(100) MnP-type palladium monogermanide surface (#62), 8.6 Å film | GGA-PBEsol | surface energy σ 1.6 J/m^2
(010) Ti3SeS2 surface (#8), 8.2 Å film | PET-MAD-S 1.6 (machine-learned potential) | surface energy σ 1.5 J/m^2
(110) rocksalt lanthanum monoselenide surface, 12.8 Å film | GGA-PBE (remark: doubtful: it includes the strain energy of another functional's geometry) | surface energy σ 0.9 J/m^2
auric oxide (Au2O3) (#43), (010)-oriented surface, 9.6 Å film | GGA-PBE (remark: doubtful: it includes the strain energy of another functional's geometry) | surface energy σ 1.3 J/m^2
HfO2 (P42/nmc), (100) surface, 3.6 Å film | GGA-PBE | surface energy σ 0.8 J/m^2
(010) TaPtAl2 surface (#26), 5.7 Å film | PET-OMat-S (machine-learned potential) | surface energy σ 2.1 J/m^2
Ta2NbCN2 (Amm2), (010) surface, 18.3 Å film | LDA (remark: doubtful: it includes the strain energy of another functional's geometry) | surface energy σ 3.7 J/m^2
(10-10) HgZnSe2 surface (#186), 10.8 Å film | GGA-PBEsol | surface energy σ 0.3 J/m^2